Calculated properties

| crystal | symmetry | system | method | remark | In 3d ΔBE (initial state, defective minus perfect crystal, 2-atom average at 2.8 Å from the defect center) [eV] | In 3d ΔBE (initial state, defective minus perfect crystal, 2-atom average at 4.4 Å from the defect center) [eV] |
|---|---|---|---|---|---|---|
| bixbyite In2O3 | Ia-3, cubic | Al_In-Zn_In pair, charge -1, on the In site with 6 O at 2.18 Å and the In site with 6 O at 2.13 to 2.23 Å | r2SCAN | such values missed their lab check, which had only other elements | -0.41 | -0.24 |